First-principles data

With transition-state theory on optB88-vdW//r2SCAN+rVV10, we obtain for the reaction O-H* + AlMe2(OiPr) → O-AlMe(OiPr)* + CH4 (AlMe2(OiPr) = isopropoxodimethylaluminium) at a full inhibitor layer of bis(dimethylamino)dimethylsilane (bound by SiMe2(NMe2)2 + H* → SiC4H12N* + C2H7N; 2.1 per nm²) on OH-terminated amorphous SiO2 (4.1 OH nm⁻²) (lateral cell area 1.45 nm², under 10 Pa of gas) (remark: not checked against measurements; one patch of a glass that a learned potential made; the slab has a lower form; with estimated vibrations) a log10 of the net rate per site in s⁻¹, ignoring competing reactions (150 °C) of -0.7, a log10 of the net rate per site in s⁻¹, ignoring competing reactions (250 °C) of -0.8 and a log10 of the net rate per site in s⁻¹, ignoring competing reactions (350 °C) of -1.1.
Calculations on the reaction N-H* + AlH3(NMe3) → N-AlH2(NMe3)* + H2 (AlH3(NMe3) = trihydrido(trimethylamine)aluminium) on amorphous Si3N4 with 4.3 NH2 and 4.3 NH per nm² (1.16 nm² cell, gas at 10 Pa) with transition-state theory on HSE06-D3(BJ)//r2SCAN+rVV10 (remark: r2SCAN+rVV10 missed its lab check on sticking probabilities; its edge-sharing tetrahedra may be unusually reactive; one patch of a glass that a learned potential made; the slab has a lower form; with estimated vibrations) yield a log10 of the net rate per site in s⁻¹, ignoring competing reactions (150 °C) of 0.7, a log10 of the net rate per site in s⁻¹, ignoring competing reactions (250 °C) of 0.8, a log10 of the net rate per site in s⁻¹, ignoring competing reactions (350 °C) of 0.8 and a log10 of the net rate per site in s⁻¹, ignoring competing reactions (450 °C) of 0.8.
Calculations on the reaction HfCp2Cl2 → C10H9Cl2Hf* + H* (by C-H scission; HfCp2Cl2 = dichlorobis(cyclopentadienyl)hafnium) at a full inhibitor layer of aniline (bound by aniline → C6H6N* + ½ H2; 2.0 per nm²) on clean tungsten (110) surface (lateral cell area 1.48 nm², under 10 Pa of gas) with transition-state theory on r2SCAN+rVV10 (remark: not checked against measurements; assumes that the H is carried off; with estimated vibrations) yield a log10 of the net rate per site in s⁻¹, ignoring competing reactions (150 °C) of 4.1, a log10 of the net rate per site in s⁻¹, ignoring competing reactions (250 °C) of 3.8 and a log10 of the net rate per site in s⁻¹, ignoring competing reactions (350 °C) of 3.1.
With transition-state theory on rev-vdW-DF2//r2SCAN+rVV10, we obtain for the reaction O-H* + Mo(NtBu)2(NMe2)2 → O-Mo(NtBu)2(NMe2)* + HNMe2 (Mo(NtBu)2(NMe2)2 = bis(tert-butylimido)bis(dimethylamido)molybdenum) at a full inhibitor layer of butylphosphonic acid (bound by BuPO3H2 + OH* → PC4H10O3* + H2O; 5.4 per nm²), less one molecule per cell, on amorphous Al2O3 with 7.2 OH per nm² (1.11 nm² cell, gas at 10 Pa) (remark: not checked against measurements; crowded by its periodic images; from a constrained structure, not a true saddle; one patch of a glass that a learned potential made; the final products' energy is unknown; the reference layer relaxed to a lower form; the slab has a lower form; with estimated vibrations) a log10 of the net rate per site in s⁻¹, ignoring competing reactions (150 °C) of -104.4, a log10 of the net rate per site in s⁻¹, ignoring competing reactions (250 °C) of -85.6 and a log10 of the net rate per site in s⁻¹, ignoring competing reactions (350 °C) of -72.7.
Calculations on the reaction MoO2Cl2 → MoO2Cl* + Cl* at a full inhibitor layer of butanethiol (bound by BuSH → C4H9S* + H*; 0.8 per nm²) on clean amorphous HfO2 (lateral cell area 1.19 nm², under 10 Pa of gas) with transition-state theory on HSE06-D3(BJ)//r2SCAN+rVV10 (remark: not checked against measurements; an unconfirmed saddle; one patch of a glass that a learned potential made; the product can fall back, so it assumes a further step that takes 1 s; with estimated vibrations) yield a log10 of the net rate per site in s⁻¹, ignoring competing reactions (250 °C) of 0.6, a log10 of the net rate per site in s⁻¹, ignoring competing reactions (400 °C) of 0.8 and a log10 of the net rate per site in s⁻¹, ignoring competing reactions (550 °C) of 0.9.
With transition-state theory on rev-vdW-DF2//r2SCAN+rVV10, we obtain for the reaction [C6H17N2Si]* + Ta(NMe2)5 → NMe2* + [C6H17N2Si]Ta(NMe2)4* (Ta(NMe2)5 = pentakis(dimethylamido)tantalum) at a full inhibitor layer of bis(dimethylamino)dimethylsilane (bound by SiMe2(NMe2)2 → SiC6H17N2* + ½ H2; 1.9 per nm²) on clean ruthenium (0001) surface (lateral cell area 1.57 nm², under 10 Pa of gas) (remark: not checked against measurements; from a constrained structure, not a true saddle; the final products' energy is unknown; with estimated vibrations) a log10 of the net rate per site in s⁻¹, ignoring competing reactions (150 °C) of -40.8, a log10 of the net rate per site in s⁻¹, ignoring competing reactions (250 °C) of -34.3 and a log10 of the net rate per site in s⁻¹, ignoring competing reactions (350 °C) of -29.9.
Calculations on the reaction O-H* + HfCl4 → O-HfCl3* + HCl at a full inhibitor layer of (dimethylamino)trimethylsilane (bound by SiMe3(NMe2) + H* → SiC3H9* + C2H7N; 2.7 per nm²), less one molecule per cell, on amorphous WO3 with 4.1 OH per nm² (a model of tungsten's native oxide) (1.46 nm² cell, gas at 10 Pa) with transition-state theory on ωB97M-V//r2SCAN+rVV10 (remark: not checked against measurements; from a constrained structure, not a true saddle; one patch of a glass that a learned potential made; with estimated vibrations) yield a log10 of the net rate per site in s⁻¹, ignoring competing reactions (150 °C) of -9.3, a log10 of the net rate per site in s⁻¹, ignoring competing reactions (250 °C) of -6.9 and a log10 of the net rate per site in s⁻¹, ignoring competing reactions (350 °C) of -5.9.